Calculated properties

reaction Cu(hfac)(vtms)* + H* → Cu(vtms)* + Hhfac* on Al/Cu-terminated θ-CuAl2(101), Hhfac: hexafluoroacetylacetone (enol), hfac: hexafluoroacetylacetonate, vtms: vinyltrimethylsilane, SiC5H12 by r2SCAN+rVV10//rev-vdW-DF2 (remark: this method puts whole depositions too far uphill) → ΔE_r (each adsorbed species calculated separately) -0.51 eV
amorphous MgSiO3, reaction Si-O + H2 → Si-H + H-O of one molecule with one Si-O bond, at one 1.68 Å bond picked as typical, with the attacked Si bonded to 4 O, and the leaving O to 2 Si and 1 Mg at angles of 90° and 154° to the bond by r2SCAN on r2SCAN+rVV10 geometries (remark: the same calculation in r2SCAN+rVV10 missed its lab check on reaction energies; a learned potential made the glass; other bonds change too; the search is unsure in glasses with a metal) → E(product) − E(empty glass) − E(free molecule) 1.72 eV